Calculated properties

| crystal | space group | system | method | remark | result |
|---|---|---|---|---|---|
| tetragonal MoSi2 (molybdenum disilicide) | I4/mmm, no. 139 | C11b structure, in tension along [111], other stresses relaxed | r2SCAN | past the first instability in r2SCAN | lateral strain normal to both the tensile axis and [1-10] at 18.8% elongation -2.1 %; lateral strain normal to both the tensile axis and [1-10] at 20% elongation -2.4 % |
| HfZrO4 | Pc | Ti on Hf's site, polar orthorhombic phase, Hf and Zr in alternate (001) planes, charge +2, spin 1, about C1 symmetry, nucleus: Zr with 7 O at 2.10 to 2.23 Å, 2.19 Å from the atom with the most spin | r2SCAN on HSE06 geometries | a lower, rearranged state exists | atomic spin population (Voronoi partitioning) -0.014 electrons |
| tetragonal polymorph of Hf0.5Zr0.5O2 (P42/nmc) | - | clamped to the polar phase's (111) plane at -2% biaxial strain, in its own lowest orientation, one quasi-random Hf16Zr16O64 cell | LDA | not checked against measurements; the tetragonal cell is distorted, and is tetragonal only on average | pseudocubic short-axis length 5.069 Å; bpc (apc ≤ bpc ≤ cpc) 5.071 Å; longest pseudocubic lattice constant 5.188 Å |
| the product complex of the gas-phase ligand exchange Ru(Me-amd)2(CO)2 + Al(CH3)3 → Ru(Me-amd)(CH3)(CO)2 + Al(Me-amd)(CH3)2 | - | singlet; Me-amd: N,N'-dimethylacetamidinate | PBE0-D3(BJ)//ωB97X-D3(BJ) | not checked against measurements | H_rel (298 K, separated reactants as zero) -175.6 kJ mol⁻¹ |
| dried amorphous SiO2 with 1.4 × 10¹⁴ free OH/cm² and strained, exposed surface Si | - | reaction O-H* + SiMe3(NMe2) → O-SiMe3* + HNMe2 (SiMe3(NMe2) = (dimethylamino)trimethylsilane), 1.45 nm² cell, gas at 10 Pa | transition-state theory on rev-vdW-DF2//r2SCAN+rVV10 | this method missed its lab check on sticking probabilities; one patch of a glass that a learned potential made; the slab has a lower form; with estimated vibrations | log10 of the rate constant from the adsorbed state in s⁻¹ at 250 °C 2.2 |
| F interstitial near the amorphous HfO2/amorphous InGa3Zn2O8 interface | - | 0.1 Å into the amorphous HfO2 from interface 1, bonded to 1 Hf + 1 Zn at charge +1, bonded to 2 Hf + 1 Zn at charge -1 | HSE06 | one site in one model | net spin polarization N↑ − N↓ in charge state 0 1 Bohr magnetons; shortest bond length of the F atom, to Zn, charge state 0 2.08 Å; intrinsic atomic orbital (IAO) partial charge of F in charge state 0 -0.64 e; largest Hirshfeld atomic magnetic moment, on O, in charge state 0 0.79 Bohr magnetons |
| PHF⁺ + F + 2e⁻ channel in electron ionization of gaseous PHF2 | - | - | B2GP-PLYP-D3(BJ)//ωB97X-D3(BJ) | not checked against measurements | Eth (thermochemical, 0 K) 14.48 eV |
| gaseous MoBr2(CO)4 | - | name: dibromotetracarbonylmolybdenum | ωB97M-V//ωB97X-D3(BJ) | - | ground-state multiplicity 3 |
| SiCl3I adsorbate on the silicon-terminated (111) face of C54-structured TiSi2 already covered by 8.8 additional silicon atoms per square nanometer | - | 1.36 nm² cell | rev-vdW-DF2 | - | net Bader charge of the adsorbate -0.04 e; adsorption-induced work function change -0.04 eV; highest harmonic vibrational frequency of the adsorbate 575 cm-1 |
| Cu(100) at a terrace loading of 5.9 Cl/nm² | - | etch step *CuCl + *Cl → CuCl2(g) (the Cu is an adatom, and takes Cl from the terrace), 1.01 nm² cell | r2SCAN+rVV10 | - | Bader charge on the reacting Cl atom in the transition state -0.56 e |
| clean Si(001)-2×1 | - | reaction Al (second layer) + Si (top layer) → Al (top layer) + Si (second layer) (direct exchange between the top two layers; the two bonded atoms swap places directly, with no adatom or vacancy to help), 2.36 nm² cell | rev-vdW-DF2//r2SCAN+rVV10 | not checked against measurements | forward activation energy 1.27 eV; barrier for the back reaction out of an intermediate 1.64 eV |
| polar orthorhombic (Pca21) ZrO2 with Sr on 3.12% of the cation sites and compensating vacancies on 1.56% of the O sites | - | (001) film at 0% biaxial strain, one quasi-random Zr31SrO63 cell | r2SCAN+rVV10 | - | unit-cell volume per cation site 34.15 Å^3; mean anion polar displacement (fluorite reference) 0.281 Å; average in-plane stress (positive = tensile, negative = compressive) 0.0 GPa |